LAK on r2SCAN geometries gives an O atom (bonded to 1 In and 2 Ga at 1.81 to 2.15 Å) in amorphous InGaZnO4 (cooled at 3 K/ps) (defect-free, quenched sample 5) (remark: such values missed their lab check; a learned potential made the glass) a nuclear quadrupole coupling constant C_Q of ¹⁷O of 4.82 MHz. HSE06 on r2SCAN geometries predicts that an O atom (bonded to 1 In and 2 Zn at 1.91 to 2.02 Å) in amorphous indium gallium zinc oxide with an atomic ratio of In:Ga:Zn = 1:1:2 (pristine, quenched model 5) (remark: such values missed their lab check; a learned potential made the glass) has a nuclear quadrupole coupling constant C_Q of ¹⁷O of 5.28 MHz. HSE06 on r2SCAN geometries gives an O atom (bonded to 3 In and 1 Zn; to 4 In and 1 Zn without the defect; 3.42 Å from the defect) at an O vacancy (charge +2; the missing O was bonded to 4 In; nearest metals In at 1.8 Å, In at 2.2 Å, In at 2.2 Å, In at 2.8 Å and In at 3.6 Å) in amorphous In-Ga-Zn oxide (In:Ga:Zn = 5:1:6) (remark: such values missed their lab check; a learned potential made the glass; includes a lasting rearrangement of the glass) a nuclear quadrupole coupling constant C_Q of ¹⁷O of 1.85 MHz.